Cl1 Eu1 I1 (P4/nmm, #129); r2SCAN+U, with Eu²⁺ and U = 5 eV; position of the lowest empty 4f level by r2SCAN+U 11.0 eV; position of the highest filled 4f level by r2SCAN+U 0.5 eV
europium monotelluride (F-43m, #216); r2SCAN+U, with Eu²⁺ and U = 5 eV; position of the lowest empty 4f level by r2SCAN+U 10.3 eV; position of the highest filled 4f level by r2SCAN+U -0.1 eV
EuSe2 (I4/mcm); r2SCAN+U, with Eu²⁺ and U = 5 eV; position of the lowest empty 4f level by r2SCAN+U 8.9 eV; position of the highest filled 4f level by r2SCAN+U -1.3 eV
B1 Eu2 I1 N2 (C2/m, #12); r2SCAN+U, with Eu²⁺ and U = 5 eV; position of the lowest empty 4f level by r2SCAN+U 11.2 eV; position of the highest filled 4f level by r2SCAN+U 0.9 eV
Be1 Eu1 O4 Si1 (P6<sub>3</sub>, #173); r2SCAN+U, with Eu²⁺ and U = 5 eV; position of the lowest empty 4f level by r2SCAN+U 12.4 eV; position of the highest filled 4f level by r2SCAN+U 2.0 eV
Eu3HSCl5 (Cm); r2SCAN+U, with Eu²⁺ and U = 5 eV; position of the lowest empty 4f level by r2SCAN+U 11.2 eV; position of the highest filled 4f level by r2SCAN+U 0.9 eV
Eu1 F1 N3 (Cmcm, #63); r2SCAN+U, with Eu²⁺ and U = 5 eV; position of the lowest empty 4f level by r2SCAN+U 12.6 eV; position of the highest filled 4f level by r2SCAN+U 2.0 eV
Eu1 F6 Si1 (R-3m, #166); r2SCAN+U, with Eu²⁺ and U = 5 eV; position of the lowest empty 4f level by r2SCAN+U 14.7 eV; position of the highest filled 4f level by r2SCAN+U 3.7 eV
Eu2 Hf1 O4 (Cmce, #64); r2SCAN+U, with Eu²⁺ and U = 5 eV; position of the lowest empty 4f level by r2SCAN+U 12.8 eV; position of the highest filled 4f level by r2SCAN+U 2.2 eV
EuF2 (P63/mmc); r2SCAN+U, with Eu²⁺ and U = 5 eV; position of the lowest empty 4f level by r2SCAN+U 14.2 eV; position of the highest filled 4f level by r2SCAN+U 3.4 eV
Al1 Eu1 H5 (P2<sub>1</sub>, #4); r2SCAN+U, with Eu²⁺ and U = 5 eV; position of the lowest empty 4f level by r2SCAN+U 10.9 eV; position of the highest filled 4f level by r2SCAN+U 0.7 eV
EuLuAgS3 (C2/m); r2SCAN+U, with Eu²⁺ and U = 5 eV; position of the lowest empty 4f level by r2SCAN+U 9.7 eV; position of the highest filled 4f level by r2SCAN+U -0.6 eV
B2 Eu1 F2 O3 (Pmn2<sub>1</sub>, #31); r2SCAN+U, with Eu²⁺ and U = 5 eV; position of the lowest empty 4f level by r2SCAN+U 12.6 eV; position of the highest filled 4f level by r2SCAN+U 1.8 eV
EuCl2 (Fm-3m); r2SCAN+U, with Eu²⁺ and U = 5 eV; position of the lowest empty 4f level by r2SCAN+U 12.0 eV; position of the highest filled 4f level by r2SCAN+U 1.7 eV
Ca1 Eu3 S4 (Pm-3m, #221); r2SCAN+U, with Eu²⁺ and U = 5 eV; position of the lowest empty 4f level by r2SCAN+U 11.1 eV; position of the highest filled 4f level by r2SCAN+U 0.9 eV
Eu1 F3 H1 (P4/nmm, #129); r2SCAN+U, with Eu²⁺ and U = 5 eV; position of the lowest empty 4f level by r2SCAN+U 15.6 eV; position of the highest filled 4f level by r2SCAN+U 4.8 eV
Eu2ZnH4Br2 (C2/c); r2SCAN+U, with Eu²⁺ and U = 5 eV; position of the lowest empty 4f level by r2SCAN+U 11.1 eV; position of the highest filled 4f level by r2SCAN+U 0.6 eV
Eu1 F5 Li1 Mg1 (Amm2, #38); r2SCAN+U, with Eu²⁺ and U = 5 eV; position of the lowest empty 4f level by r2SCAN+U 14.6 eV; position of the highest filled 4f level by r2SCAN+U 3.7 eV
Li2EuSiS4 (I-42m); r2SCAN+U, with Eu²⁺ and U = 5 eV; position of the lowest empty 4f level by r2SCAN+U 10.7 eV; position of the highest filled 4f level by r2SCAN+U 0.1 eV
Eu2 I6 Pb1 (R-3m, #166); r2SCAN+U, with Eu²⁺ and U = 5 eV; position of the lowest empty 4f level by r2SCAN+U 10.5 eV; position of the highest filled 4f level by r2SCAN+U 0.2 eV
Eu1 F6 Na1 Y1 (P3, #143); r2SCAN+U, with Eu²⁺ and U = 5 eV; position of the lowest empty 4f level by r2SCAN+U 15.7 eV; position of the highest filled 4f level by r2SCAN+U 4.8 eV
Eu2H2(BH4)Br (Pmm2); r2SCAN+U, with Eu²⁺ and U = 5 eV; position of the lowest empty 4f level by r2SCAN+U 11.3 eV; position of the highest filled 4f level by r2SCAN+U 0.9 eV
Al2 Be3 Eu1 O7 (P3m1, #156); r2SCAN+U, with Eu²⁺ and U = 5 eV; position of the lowest empty 4f level by r2SCAN+U 12.4 eV; position of the highest filled 4f level by r2SCAN+U 1.8 eV